| Formula | Symmetry | Functional | Formation energy [eV per atom] |
|---|---|---|---|
| LaNi2Cu9 | I41/amd | r2SCAN meta-GGA | -0.1 |
| tetragonal CuPtO4 | I4_1md | r2SCAN meta-GGA | -0.5 |